Calculated properties

Cr3GeC2 (P63/mmc) was studied in r2SCAN meta-GGA, where its per-atom electron population of the occupied C(2p) states equals 3.3 and its normalized first moment of the occupied C 2p projected density of states about EF equals -4.27 eV.

Within r²SCAN+rVV10, Rb4Ce3US8 (R-3m) is found to have a cell volume per atom of 29.4 Å^3/atom.